Calculated properties

1. La3AuN3 (P4/mmm, no. 123): DFT-PBEsol N(E) within ~0.2 eV of E$_F$ 0.260 states/eV per atom, G$_H$ 67.15 GPa, modulus of elasticity (Hill average) 171.8 GPa, elastic constant C$_{11}$ 201.2 GPa, elastic constant C$_{12}$ 91.06 GPa, elastic constant C$_{13}$ 72.06 GPa
2. Ga2AlN2As (P3m1), at 6 GPa: DFT (r2SCAN) volume 13.7 A^3/atom